Calculated properties

With RPBE//rev-vdW-DF2, we obtain for Rh(100) with adsorbed CH3CHCH2 (remark: the same calculation in rev-vdW-DF2 missed its lab check) an adsorption energy ΔE_ads (exothermic negative) of -0.40 eV and a formation energy relative to CH4(g) and H2(g) of 2.63 eV.
With optB88-vdW//rev-vdW-DF2, we obtain for CH3 adsorbed on (110)-oriented, Al/Co-terminated CoAl after prior adsorption of 6.6 Al(CH3) per nm² (0.91 nm² cell) (remark: the same calculation in rev-vdW-DF2 missed its lab check on clean surfaces; the layer rearranges into a higher form than its reference, and a lower one may exist) an adsorption energy ΔE_ads (exothermic negative) of -1.27 eV and a ΔΔE_ads vs. clean surface (positive = weaker binding) of 0.90 eV.
Calculations on the reaction N-Ta(NtBu)(NEt2)2* + N2H4 → N-Ta(NtBu)(NEt2)(NHNH2)* + HNEt2 (co-reactant's ligand exchange; following N-H* + Ta(NtBu)(NEt2)3 → N-Ta(NtBu)(NEt2)2* + HNEt2; the grafted Ta is bonded to one NH of the surface) on NH2/NH-terminated β-Si3N4(0001) (6.0 and 6.0 nm⁻², respectively) (1.50 nm² cell) with RPBE//r2SCAN+rVV10 (remark: not checked against measurements; includes a rearrangement after desorption) yield a desorption energy E_des of the gaseous product of -1.75 eV.
Calculations on the ligand transfer F* + Ga(NMe2)3 → NMe2* + GaF(NMe2)2, which hands NMe2 to a top Li atom (originally bonded to 5 F) on LiF(100) (1.18 nm² cell) with rev-vdW-DF2//r2SCAN+rVV10 (remark: not checked against measurements) yield an initial-state adsorption energy E_ads (negative values indicate binding) of -0.78 eV and a net reaction energy including product desorption, relative to the separated reactants, for the lowest-energy surface form found of 2.21 eV.
With rev-vdW-DF2//r2SCAN+rVV10, we obtain for Ge(111) terminated with 1 ML Cl (one per top Ge atom) and carrying an extra 6.4 Cl/nm² (1.25 nm² cell) (remark: a rebuilt layer, which a real surface needn't reach; r2SCAN+rVV10 missed its lab check on level shifts) a modification-induced vacuum level shift, measured against the potential deep inside the slab of -0.02 eV.
Calculations on the reaction Hf* + 4 F* + 4 HBr(g) → HfBr4(g) + 4 HF(g) at the added Hf atom (originally bonded to 6 F) on HfF4(100) with one added HfF4 unit (1.52 nm² cell) with ωB97M-V//r2SCAN+rVV10 (remark: r2SCAN+rVV10 missed its lab check on which materials etch) yield a net reaction energy per atom removed of 2.93 eV.
With DFT-r2SCAN, we obtain for an O atom (bonded to 2 In and 1 Zn; to 2 In and 2 Zn without the defect; 2.63 Å from the defect) at an O vacancy holding two H (charge +2; as one H on metal and a hydroxyl; the missing O was bonded to 3 In; nearest metals In at 2.0 Å, In at 2.3 Å, In at 2.7 Å, Zn at 2.8 Å and In at 3.5 Å) in amorphous In-Zn oxide (In:Zn = 5:1) (remark: not checked against measurements; a learned potential made the glass; without the cell's charged background, about 0.2 eV higher per unit of positive charge; with the core hole its sign may differ) an initial-state O 1s core-level binding energy shift relative to the O average in the defect-free film of -0.25 eV and an O 1s binding energy shift in the initial-state approximation, relative to the same atom without the defect of 0.08 eV.
With HSE06 on r2SCAN+rVV10 geometries, we obtain for a freestanding AlN thin film with (0001) orientation and 6 cation layers derived from the wurtzite structure (P63mc) (2×2 cell, with 1 × (Cl⁻ added on the positive face and H⁺ added on the negative face) per 33 Å² cell, faces named by its polarization as cut) (remark: not checked against measurements; the film left that phase as it relaxed, and what it became depends on the search; sensitive to the arrangement of H; the k-mesh can miss a band edge) an ionization potential (IP) on the positive-polarization side of 8.34 eV, an IP (P⁻ surface) of 4.26 eV, an E_ea (positively polarised face) of 5.15 eV, an electron affinity χ of the negatively poled surface of 1.07 eV and a theoretical band gap E_g (counting any surface states) of 3.19 eV.
Calculations on Ca on Hf's site in HfB2 (P6/mmm) with DFT-r2SCAN (remark: not checked against measurements; may not be converged with the cell's size) yield a solution energy of Ca relative to bulk Ca and bulk Hf of 2.50 eV.
Calculations on an O atom (bonded to 1 In and 3 Ga at 1.92 to 2.43 Å) in amorphous InGaZnO_x (In/Ga/Zn molar ratio 2/3/1) (defect-free, quenched sample 6) with HSE06 on r2SCAN geometries (remark: such values missed their lab check; a learned potential made the glass) yield a ¹⁷O QCC (C_Q) of 2.68 MHz.
With DFT-PBEsol, we obtain for an individual Ga atom on the (111) surface of Ag (remark: the same calculation in r2SCAN+rVV10 missed its lab check on metal adatoms) an adsorption energy referenced to the isolated gas-phase atom (negative if bound) of -2.602 eV.
Calculations on interstitial H at the Si core of the 30° Shockley partial in carborundum (SiC) (F-43m) (Burgers vector 1/6⟨112⟩, line along ⟨110⟩, glide plane (111), core structure: glide set, with its core atoms paired along the line, one defect per 12.3 Å of line) with dielectric-dependent r2SCAN hybrid on r2SCAN geometries (remark: the same calculation in r2SCAN missed its lab check in Si) yield an E_b to the dislocation (q = +1, E_b > 0 attractive) of 1.56 eV.
With HISS, we obtain for N substituting for O, with extra H, close to the interface of amorphous Al2O3 with bixbyite-type In2O3(001) (2.5 Å into the bixbyite In2O3 from interface 1) (remark: one site in one model; a metastable level in HSE06; the passivant doesn't stay bonded at the defect; includes a wider rearrangement of the stack; an unsure charge correction; its depth differs with its charge; the same calculation in HSE06 missed its lab check) a thermodynamic charge transition level ε(+5/+4) above the valence-band maximum of bixbyite In2O3 of 2.73 eV.
Calculations on an O atom (neighbours Zn at 1.93 Å (which has 4 O), Zn at 1.97 Å (4 O), In at 2.11 Å (6 O), Zn at 2.11 Å (4 O)) in a-In-Zn-O (cation ratio In:Zn = 1:1) (defect-free, quenched sample 5, 1 eV broadening, energy scale calibrated to ZnO's measured peak) with r2SCAN with a full core hole (remark: such values missed their lab check; a learned potential made the glass) yield an O K-edge absorption onset at a cross section of 0.25 Mb of 532.17 eV, a center of gravity of the O K-edge absorption from 528 to 548 eV of 538.40 eV and a position of the only O K-edge absorption peak of 535.5 eV.
With ωB97M-V/C-PCM//B3LYP-D4, we obtain for the Al-O hydrolysis step in acidic wet etching of Al2O3 (modeled by the AlCl2(H2O)-OAl(OH)2(H2O) cluster) with aqueous H3O⁺ (3 further explicit waters, etchant at 1 mol/L, hydrolysis) (remark: this method missed its lab check; the change with temperature is unreliable; the metal has fewer neighbors than in many solids, so may react far more easily than its film; the metal may hold too few waters; ωB97M-V's barriers on metals are below measured ones; forms with a further bridge, which can be much lower, were left out) a lg(k/s⁻¹) per bond from Eyring theory at 80 °C and c(etchant) = 1 mol/L of 8.4 and a lg(k/s⁻¹) per bond from Eyring theory at 160 °C and c(etchant) = 1 mol/L of 9.4.
With RPBE//rev-vdW-DF2, we obtain for the elementary step *CH3OH → *CH2OH + *H on the Si/Ti-terminated (131) facet of TiSi2 (C54 structure, a < b < c) (remark: the barrier may be too low, as DFT didn't follow the whole path) an activation energy from the adsorbed reactant of 1.23 eV and an E_TS − E(gas-phase reactant) of 0.45 eV.
With DFT-r2SCAN, we obtain for a Ga atom (bonded to 4 O; 3.52 Å from the defect) at interstitial H (charge +1; as a hydroxyl; nearest metals Ga at 2.3 Å, Ga at 2.5 Å, In at 2.8 Å, Ga at 2.8 Å and In at 3.3 Å) in amorphous In-Ga oxide (In:Ga = 1:5) (remark: not checked against measurements; a learned potential made the glass; includes a lasting rearrangement of the glass; without the cell's charged background, about 0.2 eV higher per unit of positive charge; with the core hole its sign may differ) an initial-state Ga 1s core-level binding energy shift relative to the Ga average in the defect-free film of 0.05 eV and a Ga 1s binding energy shift in the initial-state approximation, relative to the same atom without the defect of -0.04 eV.
Calculations on a complex of substitutional Ti on the Hf site and substitutional Sc on the Hf site in hafnium zirconate (HfZrO4) (Pc) (polar orthorhombic phase, Hf and Zr in alternate (001) planes, charge 0, spin 1/2, about C1 symmetry, nucleus: Ti with 7 O at 1.86 to 2.34 Å, part of the defect, 2.16 Å from the atom with the most spin) with PBEsol on HSE06 geometries (remark: transition-metal guests' couplings missed their lab check; a lower, rearranged state exists; the orbital term is left out, and may be large) yield an A_dip(⁴⁷Ti) (A∥ = A_iso + 2A_dip) of -0.11 MHz.
With TASK on r2SCAN geometries, we obtain for AlN (P63mc) with Ga on 2.78% of the Al sites (1.3×10²¹ cm⁻³) (periodic array of neutral dopants, at the undoped r2SCAN lattice, no spin-orbit coupling) (remark: not checked against measurements) a conduction-band velocity normalised to the undoped value, after correction for supercell folding, at the energy to which one electron per dopant would fill the band of 0.98, a spectral weight of the unfolded conduction band at the level corresponding to one electron per dopant of 91 %, a fraction of conduction-band weight on gallium at the level one electron per dopant would fill to of 8.8 % and a host CB weight on the substitution site before doping (at E_F for one electron per dopant) of 1.8 %.
With DD-PBE0 on HSE06 geometries, we obtain for substitutional vanadium on the Zn site in B4 zinc monoxide (charge +1, spin 1, about C3v symmetry, nucleus: O with 1 V at 1.92 Å and 3 Zn at 2.02 Å, 1.92 Å from the atom with the most spin) an isotropic ¹⁷O hyperfine constant A_iso of 2.55 MHz, an anisotropic ¹⁷O hyperfine coupling constant b (A∥ = a + 2b) of 2.10 MHz, a ¹⁷O quadrupole coupling constant of 0.08 MHz and a ∫(ρ↑ − ρ↓) dV over the atom's Voronoi cell of 0.035 electrons.
With r2SCAN molecular dynamics, we obtain for the recoil ejection of Cl from the surface of initially bare cubic TaN(100), then modified (added Cl: 2.6 per nm²) (kick along the outward normal to the Cl atom, which has 1 Cl-Ta bond to the surface and is outermost, 0.77 nm² cell at 0 K, one trajectory after a recoil of 4.657 eV) (remark: the fragment may still share charge with the slab where its flight was stopped) a max. Cl restoring force of 2.14 eV/Å, a vertical distance risen by Cl at the point of strongest force of 0.60 Å, an angle between the flight direction and the surface normal as the Cl comes clear of 2 degrees, a tangential kinetic energy of the chlorine atom as it breaks free of the surface of 0.00 eV, a kinetic energy E_k of the slab as the chlorine atom comes free of the surface of 0.10 eV and a Δr_max of the slab atoms as the ejected Cl comes clear of 0.12 Å.
Calculations on substitutional Se on the F site in α-aluminium trifluoride with DD-RSH-CAM (remark: this method missed its lab check on levels) yield an emission FWHM at 300 K for hole capture in charge state -1 of 0.82 eV.
With RPBE//rev-vdW-DF2, we obtain for the reaction CH3OH* → CH3* + OH* on Ru(0001) precovered with 2.5 acac per nm² (1.59 nm² cell, acac: acetylacetonate) (remark: not checked against measurements) a reaction energy at infinite separation of the adsorbed species of -0.82 eV.
With G0W0@ωB97X-D3(BJ)//ωB97X-D3(BJ), we obtain for gaseous GeH2F2 (name: difluorogermane) (remark: not checked against measurements) a binding energy of occupied level 8, counted from the highest, with levels of like energy grouped of 20.1 eV and a binding energy of occupied level 9, counted from the highest, with levels of like energy grouped of 36.5 eV.